Simulation summary

| Compound | Symmetry | Functional | Result |
|---|---|---|---|
| L12 FePd3(100) surface | #221 | r²SCAN | surface energy 1.85 J/m² |
| monoclinic Mg2CdTe3 | #9 | HSE | lattice thermal conductivity in its best direction at 300 K by the Boltzmann equation in HSE06 5.79 W/(m K) |
| hexagonal Sr3GaN3 | #176 | HSE | magnetic moment 0.00 μB per atom |
| tetragonal YB2C2 | #127 | GGA-PBEsol | phonon-limited resistivity at 300 K 14.7 μΩ cm |
| tetragonal MgNi4Zn8 | #139 | r2SCAN, from the optical spectrum | plasma energy of the free electrons 6.43 eV |
| cubic ZnCr5Se8 | #216 | Meep, on r2SCAN | wire-grid extinction ratio at 365 nm 22.1 dB; wire-grid transmittance at 365 nm 68 % |
| monoclinic Pb2Bi2O2S3 | #12 | r2SCAN+rVV10 | lattice thermal conductivity in its best direction at 300 K by the Boltzmann equation in r2SCAN 2.88 W/(m K) |
| Heusler Pd2MnAl(111) surface | #225 | r²SCAN | surface energy 1.64 J/m² |